compound & case & method & remark & reaction energy with each species adsorbed separately [eV] \\
\hline
the reaction H2* + Cl* → HCl* + H* on Ir(111) precovered with 7.8 Cl per nm² & 1.03 nm² cell & rev-vdW-DF2 & not checked against measurements; the search may have missed a lower arrangement of the layer & -0.13 \\
CH$_3$CH$_2$I(a) → C$_2$H$_5$(a) + I(a) on Ru(0001) precovered with 1.3 2,4-dimethylpentadienyl/nm² & 1.59 nm² cell, dmpd: 2,4-dimethylpentadienyl & r²SCAN+rVV10//rev-vdW-DF2 & not checked against measurements & -1.74 \\